Calculated properties

With HSE03, we obtain for a (10-10) film of Rb2LiCrI6 (about 14 Å thick (on the ordered crystal's own axes), with Cl for the outermost I) a net magnetic moment μ of 0.3 μ_B/atom.
With HSE12, we obtain for a neutral Sb vacancy in GaGeSb (P-3m1) (24-atom cell) a density of electronic states g(E) within roughly 0.4 eV on either side of the Fermi level of 0.107 states/eV per atom.
With GGA-PBEsol, we obtain for Al1 Hf1 In1 Ti1 (I4/mmm, no. 139) a formation energy per atom of -0.3 eV per atom.
With r2SCAN+SOC, we obtain for a neutral Te self-interstitial in Ca1 In2 Sn1 Te4 (P2/m, no. 10) (simulation box of 32 atoms) a density of electronic states g(E) within roughly 0.4 eV on either side of the Fermi level of 0.357 states/eV per atom.
With DFT-LDA, we obtain for Bi1 In1 S2 Te1 (Pm, no. 6) (remark: doubtful) an average electron effective mass of 0.28 m_e.
Calculations on Au1 Ir1 V6 (Pm-3, no. 200) with PET-OMat-S (machine-learned potential) yield a polycrystalline longitudinal elastic wave velocity vl of 5.637 km s⁻¹, a polycrystalline transverse sound velocity of 2.983 km s⁻¹ and a θD from elastic constants of 411.5 K.
Calculations on Na substituting for Ca in BaCaS2 (P63/mmc) (1 in 8) with HSE06 hybrid DFT (remark: doubtful: it includes the strain energy of another functional's geometry) yield a substitution energy E_sub of 4.3 eV.
Calculations on BaCdTiSe4 (P21/m) with MN15 yield a calculated band gap Eg of 3.5 eV.
With HISS, we obtain for a (100) film of FeSb2O6 (about 9 Å thick) a maximum site-projected spin moment of 4.053 μB.
Calculations on a (100)-oriented surface of Co1 Si1 Sr1 (P4/nmm, no. 129) (film thickness 9.7 Å) with GGA-PBEsol yield a surface formation energy of 1.2 J/m^2.
Calculations on a neutral Sc-on-Rh antisite defect (4-fold site) in B2 Cu1 Rh5 Sc2 (P4/mbm, no. 127) (simulation box of 40 atoms) with SCAN+rVV10 yield a density of electronic states g(E) within roughly 0.4 eV on either side of the Fermi level of 0.437 states/eV per atom.
Calculations on a (110)-oriented surface of P1 S3 Tl1 (Immm, no. 71) (film thickness 5.1 Å) with GGA-PBEsol yield an electron affinity (EA) of 3.9 eV.
Calculations on Ir substituting for Ru (site 2 of 3) in Ca2Ru3O8 (P1) (1 in 6) with DFT-LDA (remark: doubtful: it includes the strain energy of another functional's geometry) yield a substitution energy E_sub of 0.8 eV.
Calculations on Al3 Fe4 Mn1 (P4/mmm, no. 123) with GGA-PBEsol yield a bulk modulus of 202 GPa.
Calculations on Ag substituting for W in scheelite-type barium tungstate (1/8 substitution) with r2SCANh yield a calculated widest band gap in the vicinity of the Fermi level of 1.881 eV, a calculated HOMO-LUMO energy gap ΔEHL of 1.243 eV, a total spin moment ms of the cell of 3 μB and a maximum site-projected spin moment of 0.638 μB.
Calculations on Ag2 As1 Sb1 Se2 (Pmn21, no. 31) with GGA-PBEsol (remark: doubtful) yield a refractive index at 589 nm of 3.488.